Computed values

We ran r2SCAN meta-GGA on CoPt2 (Pnma, No. 62) and found that its main component Vzz of the EFG tensor at Co is -4.46 ×10²¹ V/m², its Co quadrupolar asymmetry parameter ηQ is 0.07, its modulus of the cobalt nuclear quadrupole coupling e²Qq/h is 45.3 MHz and its highest ν_NQR(Co) is 9.70 MHz.
We ran r2SCAN meta-GGA on CrMgRh6 (P4/mmm, No. 123) and found that its main component Vzz of the EFG tensor at Mg is 0.24 ×10²¹ V/m², its Mg quadrupolar asymmetry parameter ηQ is 0.00, its modulus of the magnesium nuclear quadrupole coupling e²Qq/h is 1.14 MHz, its highest ν_NQR(Mg) is 0.343 MHz, its main component Vzz of the EFG tensor at Cr is -0.65 ×10²¹ V/m² and its Cr quadrupolar asymmetry parameter ηQ is 0.00.
When I4Ta (C2/m, No. 12) is calculated with r²SCAN+rVV10, the main component Vzz of the EFG tensor at Ta is -2.85 ×10²¹ V/m², the Ta quadrupolar asymmetry parameter ηQ is 0.51, the modulus of the tantalum nuclear quadrupole coupling e²Qq/h is 218 MHz and the highest ν_NQR(Ta) is 45.5 MHz.
When In2NbTi2 (C2/m, No. 12) is calculated with r2SCAN meta-GGA, the main component Vzz of the EFG tensor at Ti is 1.73 ×10²¹ V/m², the Ti quadrupolar asymmetry parameter ηQ is 0.44, the modulus of the titanium nuclear quadrupole coupling e²Qq/h is 10.3 MHz, the highest ν_NQR(Ti) is 2.17 MHz, the main component Vzz of the EFG tensor at Nb is 5.87 ×10²¹ V/m² and the Nb quadrupolar asymmetry parameter ηQ is 0.95.
We ran r2SCAN meta-GGA on C2K2O6Tl (C2/m, No. 12) and found that its main component Vzz of the EFG tensor at C is 2.72 ×10²¹ V/m² and its C quadrupolar asymmetry parameter ηQ is 0.36.
When Ba2CaBi2 (Cmc21) is calculated with r²SCAN+rVV10, the main component Vzz of the EFG tensor at Ca is 1.08 ×10²¹ V/m², the Ca quadrupolar asymmetry parameter ηQ is 0.59, the modulus of the calcium nuclear quadrupole coupling e²Qq/h is 1.07 MHz and the highest ν_NQR(Ca) is 0.220 MHz.
We ran r2SCAN meta-GGA on Ni2Se4V (C2/m, No. 12) and found that its main component Vzz of the EFG tensor at Ni is -1.01 ×10²¹ V/m², its Ni quadrupolar asymmetry parameter ηQ is 0.30, its modulus of the nickel nuclear quadrupole coupling e²Qq/h is 3.97 MHz, its highest ν_NQR(Ni) is 2.01 MHz, its main component Vzz of the EFG tensor at V is -4.13 ×10²¹ V/m² and its V quadrupolar asymmetry parameter ηQ is 0.51.
We ran r2SCAN meta-GGA on Rh3Ti (P6_3/mmc, No. 194) and found that its main component Vzz of the EFG tensor at Ti is -0.44 ×10²¹ V/m², its Ti quadrupolar asymmetry parameter ηQ is 0.00, its modulus of the titanium nuclear quadrupole coupling e²Qq/h is 2.61 MHz, its highest ν_NQR(Ti) is 0.560 MHz, its main component Vzz of the EFG tensor at Rh is -2.34 ×10²¹ V/m² and its Rh quadrupolar asymmetry parameter ηQ is 0.06.